Simulation summary

Crystal, Case, Functional, Remark, Result
reaction Hf(CH3)(Cp)* → Hf(Cp)* + CH3* on Si-terminated HfSi(210) (axes b < c < a), -, harmonic transition-state theory on r²SCAN+rVV10//rev-vdW-DF2, the same calculation in rev-vdW-DF2 missed its lab check on barriers, "log10(k_1/s⁻¹), forward step, T = 200 °C -3.8; log10(k_1/s⁻¹), forward step, T = 300 °C -0.9; log10(k_1/s⁻¹), forward step, T = 400 °C 1.2; common logarithm of the rate constant of the back reaction in s⁻¹ per site, at 300 °C and unit coverages 9.2"
non-crystalline In-Ga oxide of metal composition In:Ga = 1:2, "O atom (neighbours In at 1.99 Å (which has 4 O), In at 2.02 Å (5 O), Ga at 2.05 Å (5 O); 2.85 Å from the defect) at an O vacancy (charge +2; the missing O was bonded to 1 In and 2 Ga; nearest metals Ga at 2.4 Å, In at 2.5 Å, Ga at 2.5 Å, In at 3.1 Å and Ga at 3.6 Å), spectrum broadened by 1 eV, photon energies calibrated using the experimental ZnO peak", LAK with a full core hole on r²SCAN geometries, not checked against measurements; a learned potential made the glass; includes a lasting rearrangement of the glass, O K-edge absorption cross section at the 1st of 4 peaks 0.70 Mb; X-ray absorption cross-section σ at the 2nd of 4 O K-edge peaks 0.57 Mb; O K-edge NEXAFS cross section at the 3rd of 4 maxima 0.59 Mb; oxygen K-edge X-ray absorption cross section at peak 4 of 4 0.63 Mb
diffusion of the pair of substitutional Pt and a vacancy on Ni sites along the Σ5 (310)[001] symmetric tilt grain boundary in CsCl-type NiAl, -, r2SCAN, not checked against measurements; a lower path may exist, "migration activation energy E_a,m parallel to [001] 1.82 eV"
amorphous phase of InGaZnO₄ (3 K/ps quench), "O atom (bonded to 1 Ga and 3 Zn; 3.31 Å from the defect) at an O vacancy with one H 2.4 Å away (charge -1; as H on metal; the missing O was bonded to 2 Ga and 1 Zn; the metals nearest to the vacant site are Zn at 1.4 Å, Ga at 1.4 Å, Ga at 2.0 Å, Zn at 3.4 Å and Zn at 3.7 Å)", r2SCAN, "not checked against measurements; a learned potential made the glass; it may ionize in a larger cell; metals trap two of the electrons, and in HSE06 such forms are almost never as stable as charge +1; without the cell's charged background, about 0.2 eV higher per unit of positive charge; with the core hole its sign may differ", "O 1s binding energy shift in the initial-state approximation, relative to the O mean in the pristine film 0.15 eV; initial-state O 1s core-level binding energy shift relative to the same atom in the defect-free structure -0.18 eV"